crystal, case, method, remark, "r‡(O–O), breaking bond [Å]", magnitude of the imaginary frequency at the transition state in the rigid-slab approximation [1/cm], "Q_ads^TS (Bader, net) [e]", "ZPE correction to Ea,fwd [eV]"
the reaction O2* → 2 O* on Si-terminated tetragonal WSi2(112) precovered with 12.9 O per nm², 1.24 nm² cell, rev-vdW-DF2, "the surface itself rearranges; the layer rearranges into a higher form than its reference, and a lower one may exist; may include a further rebuilding of the surface", 1.87, 255, -2.06, -0.04